DFT results

KTaO₃ [Pm3̄m, No. 221]
functional: DD-PBE0 on r2SCAN+rVV10 geometries
calculated E_gap: 3.76 eV
observed: band gap = 3.5 eV (perovskite, approximate)